First-principles data

## Ca2Pt5InAl2 (P4/mbm)
r2SCAN results
width of the hyperbolic frequency range: 0.00 eV
average interband contribution to Im(ε) in the 800–2500 nm range: 41

## CaPdPt2B (P4/mmm, #123)
r2SCAN results
interband contribution to ε$_2$ at 3 eV: 8.2
interband contribution to ε$_2$ at 5 eV: 4.7

## cubic F$_6$NbTl (Fm-3m)
r2SCAN shifted to the HSE06 gap results
direct absorption edge (α = 10 μm⁻¹): 7.59 eV
absorption coefficient at 589 nm from direct transitions: 0.00 per μm
limiting efficiency of a 0.5-micrometre-thick solar cell based on the direct absorption spectrum: 0.0 %

## tetragonal AlScSi$_2$ (I-4m2)
r2SCAN results
Al NQCC (absolute value): 2.29 MHz
highest Al NQR frequency: 0.687 MHz